Calculated properties

compound	symmetry	case	theory	remark	vertical emission energy for radiative electron capture at charge state -1 [eV]	vertical hole photoionization energy of the defect in charge state -1 [eV]
monoclinic IGZO (InGaZnO$_4$)	P2/m, #10	vacancy–lithium complex (V$_{In}$–Li$_{Zn}$), ordered cation arrangement, at the In site with 6 O nearest neighbours, mean distance 2.19 Å, net magnetization 1 μB in charge state -1 and 2 μB in charge state -2, metastable structure in charge state -1	r²SCAN	may be a broken-symmetry spin state; one charge is never the lowest (negative U); such energies were too low in their lab check	1.14	0.65